Simulation summary

Calculations on Ga3AlSbP3 (space group Pm) with r2SCAN+rVV10 (remark: doubtful) yield a conduction-band effective mass of 0.31 mₑ.